Calculated properties

According to hybrid DFT (HSE06), a neutral Zn interstitial in Ba2AgZn3 in Fmmm (24-atom cell, from the pure elements) (remark: doubtful: it includes the strain energy of another functional's geometry) has an E_form of 1.06 eV.